indium zinc oxide (amorphous, 5 In per 1 Zn), O atom (bonded to 4 In; to 3 In without the defect; 2.53 Å from the defect) at an O vacancy with one H 4.1 Å away (charge +1; as H on metal; the missing O was bonded to 4 In; the metals nearest to the vacant site are In at 2.2 Å, In at 2.3 Å, In at 2.5 Å, In at 2.7 Å and Zn at 2.9 Å) / r²SCAN (remark: not checked against measurements; a learned potential made the glass; without the cell's charged background, about 0.2 eV higher per unit of positive charge; with the core hole its sign may differ) / initial-state O 1s binding-energy shift (relative to its element's mean in the defect-free film) -0.23 eV / initial-state O 1s binding-energy shift (relative to the same atom without the defect) -0.24 eV
amorphous multicomponent oxide with In, Ga and Zn cations in a mole ratio of 3:2:1, O atom (bonded to 1 In and 2 Ga; 2.43 Å from the defect) at an O vacancy holding two H (charge +2; as one H on metal and a hydroxyl; the missing O was bonded to 1 In, 1 Ga and 1 Zn; nearest metals Zn at 1.9 Å, Ga at 1.9 Å, In at 2.3 Å, Ga at 3.3 Å and In at 3.7 Å) / r²SCAN (remark: not checked against measurements; a learned potential made the glass; without the cell's charged background, about 0.2 eV higher per unit of positive charge; with the core hole its sign may differ) / initial-state O 1s binding-energy shift (relative to its element's mean in the defect-free film) 0.66 eV / initial-state O 1s binding-energy shift (relative to the same atom without the defect) 0.46 eV
amorphous multicomponent oxide with In, Ga and Zn cations in a mole ratio of 3:1:1, O atom (bonded to 3 In and 1 Zn; 3.18 Å from the defect) at an O vacancy (charge 0; the missing O was bonded to 2 In and 2 Zn; nearest metals Zn at 1.4 Å, Zn at 1.5 Å, In at 2.4 Å, In at 2.6 Å and Zn at 3.6 Å) / r²SCAN (remark: not checked against measurements; a learned potential made the glass; with the core hole its sign may differ) / initial-state O 1s binding-energy shift (relative to its element's mean in the defect-free film) -0.17 eV / initial-state O 1s binding-energy shift (relative to the same atom without the defect) -0.06 eV
amorphous In2O3, O atom (bonded to 4 In; 3.02 Å from the defect) at an O vacancy (charge 0; the missing O was bonded to 4 In; nearest metals In at 2.0 Å, In at 2.2 Å, In at 2.5 Å, In at 2.5 Å and In at 3.4 Å) / r²SCAN (remark: not checked against measurements; a learned potential made the glass; it may ionize in a larger cell; with the core hole its sign may differ) / initial-state O 1s binding-energy shift (relative to its element's mean in the defect-free film) 0.37 eV / initial-state O 1s binding-energy shift (relative to the same atom without the defect) 0.11 eV
amorphous multicomponent oxide with In, Ga and Zn cations in a mole ratio of 1:4:1, O atom (bonded to 1 In and 2 Ga; 2.68 Å from the defect) at an O vacancy (charge 0; the missing O was bonded to 3 Ga; nearest metals Ga at 1.5 Å, Ga at 1.6 Å, Ga at 2.6 Å, Ga at 3.5 Å and Zn at 3.5 Å) / r²SCAN (remark: not checked against measurements; a learned potential made the glass; with the core hole its sign may differ) / initial-state O 1s binding-energy shift (relative to its element's mean in the defect-free film) -0.06 eV / initial-state O 1s binding-energy shift (relative to the same atom without the defect) -0.07 eV
amorphous Ga-Zn oxide (Ga:Zn = 1:5), O atom (bonded to 1 Ga and 3 Zn; 3.28 Å from the defect) at interstitial H (charge -1; as a hydroxyl; nearest metals Zn at 2.4 Å, Zn at 2.5 Å, Zn at 2.6 Å, Zn at 2.6 Å and Zn at 2.8 Å) / r²SCAN (remark: not checked against measurements; a learned potential made the glass; it may ionize in a larger cell; metals trap two of the electrons, and in HSE06 such forms are almost never as stable as charge +1; includes a lasting rearrangement of the glass; without the cell's charged background, about 0.2 eV higher per unit of positive charge; with the core hole its sign may differ) / initial-state O 1s binding-energy shift (relative to its element's mean in the defect-free film) 0.03 eV / initial-state O 1s binding-energy shift (relative to the same atom without the defect) -0.03 eV
amorphous multicomponent oxide with In, Ga and Zn cations in a mole ratio of 4:1:1, O atom (bonded to 2 In and 1 Ga; to 2 In, 1 Ga and 1 Zn without the defect; 2.61 Å from the defect) at an O vacancy with one H 3.6 Å away (charge -1; as H on metal; the missing O was bonded to 2 In, 1 Ga and 1 Zn; the metals nearest to the vacant site are Zn at 1.8 Å, In at 1.8 Å, Zn at 2.5 Å, In at 2.7 Å and In at 3.5 Å) / r²SCAN (remark: not checked against measurements; a learned potential made the glass; it may ionize in a larger cell; metals trap two of the electrons, and in HSE06 such forms are almost never as stable as charge +1; without the cell's charged background, about 0.2 eV higher per unit of positive charge; with the core hole its sign may differ) / initial-state O 1s binding-energy shift (relative to its element's mean in the defect-free film) 0.01 eV / initial-state O 1s binding-energy shift (relative to the same atom without the defect) -0.10 eV
indium zinc oxide (amorphous, 1 In per 3 Zn), O atom (bonded to 1 In and 4 Zn; 3.11 Å from the defect) at an O vacancy with one H 3.9 Å away (charge -1; as H on metal; the missing O was bonded to 1 In and 3 Zn; the metals nearest to the vacant site are Zn at 1.5 Å, Zn at 1.7 Å, Zn at 1.8 Å, Zn at 2.6 Å and Zn at 2.9 Å) / r²SCAN (remark: not checked against measurements; a learned potential made the glass; metals trap two of the electrons, and in HSE06 such forms are almost never as stable as charge +1; without the cell's charged background, about 0.2 eV higher per unit of positive charge; with the core hole its sign may differ) / initial-state O 1s binding-energy shift (relative to its element's mean in the defect-free film) -0.54 eV / initial-state O 1s binding-energy shift (relative to the same atom without the defect) -0.05 eV
amorphous In-Zn oxide (In:Zn = 2:1), O atom (neighbours Zn at 2.02 Å (which has 4 O), In at 2.10 Å (5 O), In at 2.14 Å (4 O), In at 2.19 Å (6 O)), defect-free, quenched sample 6 / r²SCAN (remark: not checked against measurements; a learned potential made the glass) / initial-state O 1s binding-energy shift (relative to its element's mean in the defect-free film) 0.41 eV
InGaZnO<sub>4</sub> with an amorphous structure, O atom (bonded to 2 Ga and 1 Zn; 3.41 Å from the defect) at an O vacancy with one H 3.5 Å away (charge -1; as H on metal; the missing O was bonded to 3 In and 1 Zn; the metals nearest to the vacant site are Zn at 1.5 Å, Zn at 1.7 Å, Zn at 1.8 Å, Zn at 2.4 Å and Zn at 3.2 Å) / r²SCAN (remark: not checked against measurements; a learned potential made the glass; metals trap two of the electrons, and in HSE06 such forms are almost never as stable as charge +1; includes a lasting rearrangement of the glass; without the cell's charged background, about 0.2 eV higher per unit of positive charge; with the core hole its sign may differ) / initial-state O 1s binding-energy shift (relative to its element's mean in the defect-free film) -0.53 eV / initial-state O 1s binding-energy shift (relative to the same atom without the defect) 0.06 eV
amorphous multicomponent oxide with In, Ga and Zn cations in a mole ratio of 10:1:1, O atom (bonded to 3 In; 3.47 Å from the defect) at an O vacancy with one H 2.5 Å away (charge -1; as H on metal; the missing O was bonded to 2 In and 1 Ga; the metals nearest to the vacant site are In at 1.4 Å, Ga at 1.6 Å, In at 2.2 Å, In at 3.2 Å and In at 3.5 Å) / r²SCAN (remark: not checked against measurements; a learned potential made the glass; metals trap two of the electrons, and in HSE06 such forms are almost never as stable as charge +1; without the cell's charged background, about 0.2 eV higher per unit of positive charge; with the core hole its sign may differ) / initial-state O 1s binding-energy shift (relative to its element's mean in the defect-free film) -0.10 eV / initial-state O 1s binding-energy shift (relative to the same atom without the defect) 0.03 eV
indium gallium oxide (amorphous, 3 In per 1 Ga), O atom (bonded to 4 In; 3.93 Å from the defect) at interstitial H (charge -1; as H on metal; nearest metals In at 1.7 Å, In at 2.0 Å, In at 3.0 Å, In at 3.3 Å and In at 3.4 Å) / r²SCAN (remark: not checked against measurements; a learned potential made the glass; usually not the lowest form at this charge; without the cell's charged background, about 0.2 eV higher per unit of positive charge; with the core hole its sign may differ) / initial-state O 1s binding-energy shift (relative to its element's mean in the defect-free film) -0.05 eV / initial-state O 1s binding-energy shift (relative to the same atom without the defect) -0.12 eV
amorphous Ga-Zn oxide (Ga:Zn = 5:1), O atom (bonded to 3 Ga; 2.90 Å from the defect) at interstitial H (charge -1; as a hydroxyl; nearest metals Zn at 2.3 Å, Ga at 2.3 Å, Ga at 2.4 Å, Ga at 2.7 Å and Ga at 3.0 Å) / r²SCAN (remark: not checked against measurements; a learned potential made the glass; metals trap two of the electrons; includes a lasting rearrangement of the glass; without the cell's charged background, about 0.2 eV higher per unit of positive charge; with the core hole its sign may differ) / initial-state O 1s binding-energy shift (relative to its element's mean in the defect-free film) 0.57 eV / initial-state O 1s binding-energy shift (relative to the same atom without the defect) -0.09 eV
amorphous multicomponent oxide with In, Ga and Zn cations in a mole ratio of 1:2:1, O atom (bonded to 1 In, 2 Ga and 1 Zn; 3.22 Å from the defect) at interstitial H (charge -1; as H on metal; nearest metals Ga at 1.6 Å, Ga at 2.7 Å, Ga at 2.9 Å, Zn at 3.2 Å and Zn at 3.4 Å) / r²SCAN (remark: not checked against measurements; a learned potential made the glass; usually not the lowest form at this charge; without the cell's charged background, about 0.2 eV higher per unit of positive charge; with the core hole its sign may differ) / initial-state O 1s binding-energy shift (relative to its element's mean in the defect-free film) 0.60 eV / initial-state O 1s binding-energy shift (relative to the same atom without the defect) 0.02 eV
amorphous In-Ga-Zn oxide (In:Ga:Zn = 2:1:1), O atom (bonded to 1 In, 1 Ga and 2 Zn; 3.04 Å from the defect) at an O vacancy (charge 0; the missing O was bonded to 3 In and 1 Zn; nearest metals In at 1.8 Å, Zn at 2.1 Å, In at 2.3 Å, In at 2.3 Å and Ga at 3.3 Å) / r²SCAN (remark: not checked against measurements; a learned potential made the glass; with the core hole its sign may differ) / initial-state O 1s binding-energy shift (relative to its element's mean in the defect-free film) 0.40 eV / initial-state O 1s binding-energy shift (relative to the same atom without the defect) 0.23 eV
indium gallium oxide (amorphous, 1 In per 2 Ga), O atom (bonded to 3 In; 3.76 Å from the defect) at an O vacancy holding one H (charge -1; as H on metal; the missing O was bonded to 1 In and 3 Ga; nearest metals Ga at 1.7 Å, Ga at 1.9 Å, Ga at 2.2 Å, In at 2.5 Å and Ga at 3.4 Å) / r²SCAN (remark: not checked against measurements; a learned potential made the glass; it may ionize in a larger cell; metals trap two of the electrons, and in HSE06 such forms are almost never as stable as charge +1; without the cell's charged background, about 0.2 eV higher per unit of positive charge; with the core hole its sign may differ) / initial-state O 1s binding-energy shift (relative to its element's mean in the defect-free film) -0.69 eV / initial-state O 1s binding-energy shift (relative to the same atom without the defect) -0.15 eV
indium gallium oxide (amorphous, 2 In per 1 Ga), O atom (bonded to 2 In and 1 Ga; 3.95 Å from the defect) at an O vacancy holding two H (charge 0; as two H on metals; the missing O was bonded to 1 In and 2 Ga; nearest metals Ga at 2.0 Å, Ga at 2.1 Å, In at 2.4 Å, In at 2.9 Å and Ga at 3.6 Å) / r²SCAN (remark: not checked against measurements; a learned potential made the glass; with the core hole its sign may differ) / initial-state O 1s binding-energy shift (relative to its element's mean in the defect-free film) 0.01 eV / initial-state O 1s binding-energy shift (relative to the same atom without the defect) 0.02 eV
amorphous multicomponent oxide with In, Ga and Zn cations in a mole ratio of 1:3:2, O atom (bonded to 1 Ga and 3 Zn; 2.88 Å from the defect) at an O vacancy with one H 2.6 Å away (charge -1; as H on metal; the missing O was bonded to 1 Ga and 3 Zn; the metals nearest to the vacant site are Ga at 1.5 Å, Zn at 1.7 Å, Zn at 1.8 Å, Zn at 3.0 Å and Ga at 3.3 Å) / r²SCAN (remark: not checked against measurements; a learned potential made the glass; metals trap two of the electrons, and in HSE06 such forms are almost never as stable as charge +1; without the cell's charged background, about 0.2 eV higher per unit of positive charge; with the core hole its sign may differ) / initial-state O 1s binding-energy shift (relative to its element's mean in the defect-free film) 0.37 eV / initial-state O 1s binding-energy shift (relative to the same atom without the defect) 0.01 eV
indium gallium oxide (amorphous, 1 In per 5 Ga), O atom (bonded to 3 Ga; 2.51 Å from the defect) at an O vacancy holding one H (charge -1; as H on metal; the missing O was bonded to 1 In and 2 Ga; nearest metals Ga at 1.6 Å, In at 1.7 Å, Ga at 2.2 Å, Ga at 3.3 Å and In at 3.4 Å) / r²SCAN (remark: not checked against measurements; a learned potential made the glass; metals trap two of the electrons, and in HSE06 such forms are almost never as stable as charge +1; includes a lasting rearrangement of the glass; without the cell's charged background, about 0.2 eV higher per unit of positive charge; with the core hole its sign may differ) / initial-state O 1s binding-energy shift (relative to its element's mean in the defect-free film) -0.10 eV / initial-state O 1s binding-energy shift (relative to the same atom without the defect) -0.06 eV
amorphous multicomponent oxide with In, Ga and Zn cations in a mole ratio of 2:3:1, O atom (bonded to 1 In, 1 Ga and 1 Zn; 3.25 Å from the defect) at an O vacancy with one H 2.6 Å away (charge -1; as H on metal; the missing O was bonded to 3 In; the metals nearest to the vacant site are In at 1.5 Å, In at 2.0 Å, In at 2.3 Å, Ga at 3.1 Å and Zn at 3.2 Å) / r²SCAN (remark: not checked against measurements; a learned potential made the glass; metals trap two of the electrons, and in HSE06 such forms are almost never as stable as charge +1; without the cell's charged background, about 0.2 eV higher per unit of positive charge; with the core hole its sign may differ) / initial-state O 1s binding-energy shift (relative to its element's mean in the defect-free film) -0.06 eV / initial-state O 1s binding-energy shift (relative to the same atom without the defect) 0.09 eV
gallium zinc oxide (amorphous, 1 Ga per 2 Zn), O atom (bonded to 1 Ga and 3 Zn; 2.86 Å from the defect) at an O vacancy holding one H (charge +1; as H on metal; the missing O was bonded to 1 Ga and 3 Zn; nearest metals Ga at 1.8 Å, Zn at 2.0 Å, Zn at 2.3 Å, Zn at 3.1 Å and Ga at 3.4 Å) / r²SCAN (remark: not checked against measurements; a learned potential made the glass; includes a lasting rearrangement of the glass; without the cell's charged background, about 0.2 eV higher per unit of positive charge; with the core hole its sign may differ) / initial-state O 1s binding-energy shift (relative to its element's mean in the defect-free film) 0.83 eV / initial-state O 1s binding-energy shift (relative to the same atom without the defect) 0.24 eV
indium zinc oxide (amorphous, 1 In per 2 Zn), O atom (bonded to 2 In and 1 Zn; to 2 In and 2 Zn without the defect; 2.85 Å from the defect) at interstitial H (charge -1; as H on metal; nearest metals Zn at 1.8 Å, In at 1.9 Å, In at 2.3 Å, Zn at 2.8 Å and Zn at 3.2 Å) / r²SCAN (remark: not checked against measurements; a learned potential made the glass; usually not the lowest form at this charge; includes a lasting rearrangement of the glass; without the cell's charged background, about 0.2 eV higher per unit of positive charge; with the core hole its sign may differ) / initial-state O 1s binding-energy shift (relative to its element's mean in the defect-free film) -0.43 eV / initial-state O 1s binding-energy shift (relative to the same atom without the defect) 0.02 eV
amorphous In-Zn oxide (In:Zn = 1:5), O atom (bonded to 4 Zn; 3.23 Å from the defect) at an O vacancy holding one H (charge -1; as H on metal; the missing O was bonded to 1 In and 3 Zn; nearest metals Zn at 1.9 Å, Zn at 2.0 Å, Zn at 2.1 Å, In at 2.6 Å and Zn at 3.1 Å) / r²SCAN (remark: not checked against measurements; a learned potential made the glass; metals trap two of the electrons, and in HSE06 such forms are almost never as stable as charge +1; without the cell's charged background, about 0.2 eV higher per unit of positive charge; with the core hole its sign may differ) / initial-state O 1s binding-energy shift (relative to its element's mean in the defect-free film) -0.10 eV / initial-state O 1s binding-energy shift (relative to the same atom without the defect) 0.29 eV
amorphous multicomponent oxide with In, Ga and Zn cations in a mole ratio of 4:2:3, O atom (bonded to 2 In and 1 Ga; 3.23 Å from the defect) at an O vacancy holding one H (charge -1; as H on metal; the missing O was bonded to 3 In and 1 Zn; nearest metals In at 2.0 Å, In at 2.0 Å, Zn at 2.3 Å, In at 2.7 Å and Zn at 3.2 Å) / r²SCAN (remark: not checked against measurements; a learned potential made the glass; it may ionize in a larger cell; metals trap two of the electrons, and in HSE06 such forms are almost never as stable as charge +1; without the cell's charged background, about 0.2 eV higher per unit of positive charge; with the core hole its sign may differ) / initial-state O 1s binding-energy shift (relative to its element's mean in the defect-free film) -0.47 eV / initial-state O 1s binding-energy shift (relative to the same atom without the defect) -0.18 eV
gallium zinc oxide (amorphous, 1 Ga per 1 Zn), O atom (neighbours Zn at 1.91 Å (which has 4 O), Zn at 1.95 Å (3 O), Zn at 2.04 Å (4 O), Zn at 2.07 Å (4 O); 2.75 Å from the defect) at an O vacancy with one H 2.2 Å away (charge -1; as H on metal; the missing O was bonded to 2 Ga and 2 Zn; the metals nearest to the vacant site are Ga at 1.4 Å, Ga at 1.6 Å, Zn at 2.1 Å, Zn at 2.6 Å and Zn at 2.7 Å) / r²SCAN (remark: not checked against measurements; a learned potential made the glass; metals trap two of the electrons; without the cell's charged background, about 0.2 eV higher per unit of positive charge; with the core hole its sign may differ) / initial-state O 1s binding-energy shift (relative to its element's mean in the defect-free film) -0.51 eV / initial-state O 1s binding-energy shift (relative to the same atom without the defect) 0.56 eV
Ga<sub>2</sub>O<sub>3</sub> with an amorphous structure, O atom (of a hydroxyl; neighbours Ga at 1.86 Å (which has 4 O), Ga at 1.97 Å (5 O); H at 0.968 Å; 0.97 Å from the defect) at interstitial H (charge -1; as a hydroxyl; nearest metals Ga at 2.4 Å, Ga at 2.4 Å, Ga at 2.9 Å, Ga at 3.3 Å and Ga at 3.4 Å) / r²SCAN (remark: not checked against measurements; a learned potential made the glass; metals trap two of the electrons; includes a lasting rearrangement of the glass; without the cell's charged background, about 0.2 eV higher per unit of positive charge; with the core hole its sign may differ) / initial-state O 1s binding-energy shift (relative to its element's mean in the defect-free film) 1.04 eV / initial-state O 1s binding-energy shift (relative to the same atom without the defect) 1.59 eV
amorphous multicomponent oxide with In, Ga and Zn cations in a mole ratio of 2:1:2, O atom (bonded to 2 In, 1 Ga and 1 Zn; 3.22 Å from the defect) at an O vacancy with one H 2.2 Å away (charge -1; as H on metal; the missing O was bonded to 3 In and 1 Ga; the metals nearest to the vacant site are Ga at 1.6 Å, In at 2.2 Å, In at 2.5 Å, In at 2.5 Å and Ga at 3.4 Å) / r²SCAN (remark: not checked against measurements; a learned potential made the glass; it may ionize in a larger cell; metals trap two of the electrons, and in HSE06 such forms are almost never as stable as charge +1; without the cell's charged background, about 0.2 eV higher per unit of positive charge; with the core hole its sign may differ) / initial-state O 1s binding-energy shift (relative to its element's mean in the defect-free film) 0.25 eV / initial-state O 1s binding-energy shift (relative to the same atom without the defect) -0.16 eV
gallium zinc oxide (amorphous, 2 Ga per 1 Zn), O atom (bonded to 3 Ga; 2.82 Å from the defect) at an O vacancy with one H 3.6 Å away (charge -1; as H on metal; the missing O was bonded to 2 Ga and 1 Zn; the metals nearest to the vacant site are Ga at 1.5 Å, Ga at 1.6 Å, Zn at 2.1 Å, Ga at 3.2 Å and Ga at 3.2 Å) / r²SCAN (remark: not checked against measurements; a learned potential made the glass; metals trap two of the electrons; includes a lasting rearrangement of the glass; without the cell's charged background, about 0.2 eV higher per unit of positive charge; with the core hole its sign may differ) / initial-state O 1s binding-energy shift (relative to its element's mean in the defect-free film) 0.59 eV / initial-state O 1s binding-energy shift (relative to the same atom without the defect) -0.11 eV
amorphous multicomponent oxide with In, Ga and Zn cations in a mole ratio of 1:3:6, O atom (neighbours Ga at 1.94 Å (which has 4 O), Zn at 1.96 Å (4 O), Zn at 1.97 Å (4 O), Zn at 2.01 Å (3 O); 2.57 Å from the defect) at an O vacancy (charge +2; the missing O was bonded to 4 Zn; nearest metals Zn at 2.4 Å, Zn at 2.8 Å, Zn at 3.0 Å, Zn at 3.1 Å and Ga at 3.6 Å) / r²SCAN (remark: not checked against measurements; a learned potential made the glass; includes a lasting rearrangement of the glass; without the cell's charged background, about 0.2 eV higher per unit of positive charge; with the core hole its sign may differ) / initial-state O 1s binding-energy shift (relative to its element's mean in the defect-free film) 0.84 eV / initial-state O 1s binding-energy shift (relative to the same atom without the defect) 0.57 eV
amorphous multicomponent oxide with In, Ga and Zn cations in a mole ratio of 2:1:3, O atom (bonded to 4 Zn; 3.35 Å from the defect) at interstitial H (charge +1; as a hydroxyl; nearest metals Ga at 2.4 Å, In at 2.5 Å, Zn at 2.6 Å, Zn at 2.7 Å and In at 3.2 Å) / r²SCAN (remark: not checked against measurements; a learned potential made the glass; includes a lasting rearrangement of the glass; without the cell's charged background, about 0.2 eV higher per unit of positive charge; with the core hole its sign may differ) / initial-state O 1s binding-energy shift (relative to its element's mean in the defect-free film) -0.07 eV / initial-state O 1s binding-energy shift (relative to the same atom without the defect) 0.24 eV
amorphous multicomponent oxide with In, Ga and Zn cations in a mole ratio of 3:1:2, O atom (bonded to 3 In and 1 Ga; 3.87 Å from the defect) at an O vacancy holding one H (charge +1; as H on metal; the missing O was bonded to 1 In and 2 Zn; nearest metals Zn at 1.9 Å, Zn at 2.0 Å, In at 2.1 Å, In at 3.3 Å and Ga at 3.4 Å) / r²SCAN (remark: not checked against measurements; a learned potential made the glass; without the cell's charged background, about 0.2 eV higher per unit of positive charge; with the core hole its sign may differ) / initial-state O 1s binding-energy shift (relative to its element's mean in the defect-free film) 0.05 eV / initial-state O 1s binding-energy shift (relative to the same atom without the defect) 0.09 eV
amorphous multicomponent oxide with In, Ga and Zn cations in a mole ratio of 5:1:6, O atom (bonded to 2 In and 1 Zn; 3.04 Å from the defect) at interstitial H (charge -1; as H on metal; nearest metals In at 1.8 Å, Ga at 2.2 Å, Zn at 2.6 Å, Zn at 2.7 Å and Ga at 2.9 Å) / r²SCAN (remark: not checked against measurements; a learned potential made the glass; usually not the lowest form at this charge; without the cell's charged background, about 0.2 eV higher per unit of positive charge; with the core hole its sign may differ) / initial-state O 1s binding-energy shift (relative to its element's mean in the defect-free film) -0.12 eV / initial-state O 1s binding-energy shift (relative to the same atom without the defect) -0.18 eV